DFT results

According to HSE, a regular As-As bond with added 2 H near the interface of Al2O3 on As-terminated In0.5Ga0.5As(001) (at a depth of 1.2 Å in In0.5Ga0.5As, measured from interface 1 between its upper As-terminated (001) face and Al2O3) (remark: one site in one model; shallow levels aren't counted; includes a wider rearrangement of the stack) has a q(E_F = E_VBM), In0.5Ga0.5As of 2 e and a stable charge state at the CBM of In0.5Ga0.5As of 0.00 e.